Computed values

| Formula | Symmetry | System | Theory | Result |
|---|---|---|---|---|
| LiScZrCoCu<sub>2</sub>Al<sub>3</sub> | Pm, monoclinic | - | HSE06 | electronic density of states near the Fermi level (within about 0.2 eV) 0.522 states/eV per atom |
| Zr<sub>3</sub>Ta<sub>5</sub>N<sub>8</sub> | Amm2, orthorhombic | keeping the Ta<sub>5</sub>Nb<sub>3</sub>N<sub>8</sub> lattice | PBEsol | Θ<sub>D</sub> (elastic) 620.3 K |
| MgZrPd | P-62m, hexagonal | - | optB88-vdW | electronic density of states near the Fermi level (within about 0.2 eV) 0.876 states/eV per atom |
| arsenic sulfoiodide | P-1, triclinic | - | rVV10 | hole conductivity effective mass (directional harmonic mean) 0.779 m_0 |